- Y5PtAu4 (P4/mmm): r2SCAN meta-GGA density of states N(E) averaged over approximately EF ± 0.2 eV 0.556 states/eV per atom